Compound & Functional & Remark & F-Si distance in the transition state (breaking bond) [Å] & Magnitude of the transition state's imaginary frequency (rigid slab) [cm-1] & Net Bader charge on the adsorbate in the transition state [e] & Zero-point correction to the forward barrier [eV] \\
\hline
decomposition of adsorbed SiF$_{2}$I to adsorbed SiFI and adsorbed F on the silicon-terminated (10$\bar{1}$1) face of hexagonal MoSi$_{2}$ & rev-vdW-DF2 & - & 2.02 & 120 & -0.66 & -0.02 \\
SiFI_ads → SiI_ads + F_ads on silicon-terminated CoSi$_{2}$(111) & rev-vdW-DF2 & - & 2.32 & 133 & -0.49 & -0.03 \\
SiCl$_{3}$F* dissociation into SiCl$_{3}$* and F* on the Si-terminated C49-TiSi$_{2}$(021) surface (a < c < b) & rev-vdW-DF2 & DFT didn't follow the whole path & 1.66 & 84 & -0.32 & -0.03 \\